compound	space group	case	functional	longest P bond length in the first coordination shell [Å]	mean strain normal to the load axis [%]
B₂NP	Amm2	-3% uniaxial strain along [100]	PBE+D3(BJ)	2.019	0.478